the reaction Ni(acac)2(g) → Ni(s) + 3 C2H4(g) + 4 CO(g) + H2(g), acac: acetylacetonate
functional: ωB97M-V with measured sublimation enthalpies
remark: this method missed its lab check
ΔrH(298 K): 4.71 eV

Co(s) growth from the gas-phase reactants Co(CH2CHCH2)(CO)3 + 3 O3 with 6 CO2 and 5/2 H2 as gaseous by-products
functional: ωB97M-V with measured sublimation enthalpies
remark: this method missed its lab check
ΔrH(298 K): -26.84 eV

reaction MoF6(g) + 21/2 SiH2I2(g) → MoSi2(s) + 3/2 SiF4(g) + 7 SiHI3(g) + 7 H2(g)
functional: ωB97M(2) with measured sublimation enthalpies and rev-vdW-DF2's formation energy of the solid
remark: the same calculation in ωB97M-V missed its lab check
ΔrH(298 K): -10.02 eV

the reaction Ti(CH3)2Cp2(g) + SiH3CH3(g) → TiSi(s) + 16/7 CpH(g) + H2(g) + 11/7 CH4(g)
functional: ωB97M(2) with measured sublimation enthalpies and rev-vdW-DF2's formation energy of the solid
remark: the same calculation in ωB97M-V missed its lab check
ΔrH(298 K): 0.26 eV

reaction TiF4(g) + 3/2 Si2H6(g) → TiSi2(s) + SiF4(g) + 9/2 H2(g)
functional: CCSD(T) with measured sublimation enthalpies and rev-vdW-DF2's formation energy of the solid
ΔrH(298 K): -2.93 eV

the reaction Mo(CH2CHCH2)Cp(CO)2(g) + 7 O2(g) → Mo(s) + 6 CO2(g) + 4 CO(g) + 5 H2(g)
functional: ωB97M(2) with measured sublimation enthalpies
remark: the same calculation in ωB97M-V missed its lab check
ΔrH(298 K): -26.73 eV

reaction Pt(CH3)2(cod)(g) + 20 N2O(g) → Pt(s) + 10 CO2(g) + 9 H2(g) + 20 N2(g), cod: 1,5-cyclooctadiene
functional: ωB97M-V with measured sublimation enthalpies
remark: this method missed its lab check
ΔrH(298 K): -59.85 eV

reaction Cu(acac)2(g) → Cu(s) + 15/8 CH3CCH(g) + 2 CH2CO(g) + 3/8 CO2(g) + 5/4 H2O(g), acac: acetylacetonate
functional: ωB97M-V with measured sublimation enthalpies
remark: this method missed its lab check
ΔrH(298 K): 5.22 eV

reaction Sc(N(CH3)2)3(g) + SiHCl3(g) → ScSi(s) + 14/5 CH3NCH2(g) + 1/5 HCN(g) + 1/2 H2(g) + 1/5 CH4(g) + 3 HCl(g)
functional: ωB97M-V with measured sublimation enthalpies and rev-vdW-DF2's formation energy of the solid
remark: this method missed its lab check
ΔrH(298 K): 4.48 eV

reaction W((CH3)3CN)2(N(CH3)2)2(g) + 6 (CH3)3CNH2(g) → W(s) + 12 CH3CH2CH3(g) + 5 N2(g)
functional: ωB97M(2) with measured sublimation enthalpies
remark: the same calculation in ωB97M-V missed its lab check
ΔrH(298 K): -3.31 eV

reaction 2 Ni(iPr-amd)2(g) + 7/2 [AlCl3]2(g) + 13/2 H2(g) → Ni2Al3(s) + 4 Al(iPr-amd)Cl2(g) + 13 HCl(g), iPr-amd: N,N'-diisopropylacetamidinate
functional: ωB97M-V with measured sublimation enthalpies and rev-vdW-DF2's formation energy of the solid
remark: this method missed its lab check
ΔrH(298 K): 4.67 eV

the reaction Ru(hfac)2(CO)2(g) + 6 NH3(g) → Ru(s) + 6 HCN(g) + 6 CO(g) + H2(g) + 12 HF(g), hfac: hexafluoroacetylacetonate
functional: ωB97M(2) with measured sublimation enthalpies
remark: the same calculation in ωB97M-V missed its lab check
ΔrH(298 K): 7.86 eV

reaction NiCp2(g) + 3 Al(N(CH3)2)3(g) → NiAl3(s) + 9 CH3NCH2(g) + 5 C2H2(g) + 9/2 H2(g)
functional: CCSD(T) with measured sublimation enthalpies and rev-vdW-DF2's formation energy of the solid
ΔrH(298 K): 19.59 eV

reaction Al(C2H5)3(g) + NiCp(NO)(g) → NiAl(s) + 5 C2H4(g) + CO(g) + 1/2 N2(g)
functional: CCSD(T) with measured sublimation enthalpies and rev-vdW-DF2's formation energy of the solid
ΔrH(298 K): -0.65 eV

heterogeneous reaction W(C6H6)2(gas) + Si2H6(gas) → WSi2(solid) + 6 C2H2(gas) + 3 H2(gas)
functional: CCSD(T) with measured sublimation enthalpies and rev-vdW-DF2's formation energy of the solid
ΔrH(298 K): 8.58 eV

reaction 5 Mo(C6H6)2(g) + Si3H8(g) → Mo5Si3(s) + 10 C6H6(g) + 4 H2(g)
functional: CCSD(T) with measured sublimation enthalpies and rev-vdW-DF2's formation energy of the solid
ΔrH(298 K): -12.37 eV